Simulation summary

[the learned potential PET-MAD, at its own relaxed structure and not DFT's] Y2WN4 (space group Pnma): volume in a learned potential, at its own relaxed structure = 15.42 Å³ per atom, formation energy in a learned potential, at its own relaxed structures = -1.518 eV per atom, energy above rivals in a learned potential, at its own relaxed structures = -76 meV per atom
[r2SCAN meta-GGA] In2MoO3 (space group P-1, No. 2): formation energy = -1.5 eV/atom
[r2SCAN+rVV10] In2SiTe5 (space group P21/c, No. 14): formation energy = -0.3 eV/atom
[r2SCAN+rVV10] AlWO5 (space group Pc, No. 7): theoretical least direct gap = 0.59 eV
[r2SCAN meta-GGA] Sr3Al5P (space group Amm2, No. 38): density = 3.07 g/cm³, energy above competing phases = 43 meV/atom, cohesive energy = 3.47 eV/atom, states at Fermi level = 0.25 per eV per atom
[r2SCAN meta-GGA] YScAl2O6 (space group I41/a, No. 88): shear modulus = 97 GPa, Young's modulus = 245 GPa
[r2SCAN+rVV10] B2O2S (space group P21/m): formation energy = -1.8 eV/atom
[HSE06 hybrid DFT] RbB2F7 (space group C2): theoretical least direct gap = 10.14 eV
[r2SCAN meta-GGA] Fe3Pt (space group Pm-3n, No. 223): formation energy = -0.2 eV/atom
[r2SCAN meta-GGA] ScCr2Co (space group Pmma, No. 51), spin-unpolarized: density = 6.67 g/cm³, cohesive energy = 3.84 eV/atom, states at Fermi level = 0.555 per eV per atom
[r2SCAN+U] Cu2MoO5 (space group C2/m, No. 12): bulk modulus = 64 GPa
[r2SCAN meta-GGA] ZrNbMn3Ga (space group P-3m1, No. 164): largest atomic moment = 3.17 μB, magnetisation = 0.00 T, size of the spin polarisation at Fermi level = 0.00 %, lead of parallel spins over the best other order = -118 meV per magnetic atom